Simulation summary

hydrogen at an interstitial site near the junction of orthorhombic-phase HfO$_{2}$(100) and amorphous Al$_{2}$O$_{3}$, 1.5 Å into the orthorhombic HfO2 from interface 1, bonded to 1 Hf + 1 O at charge +1, bonded to 2 Hf at charge -1 / HSE06 hybrid DFT (remark: one site in one model; shallow levels aren't counted) / stable charge with the Fermi level at the VBM of orthorhombic HfO2 1 e / stable charge with the Fermi level at the CBM of orthorhombic HfO2 -1 e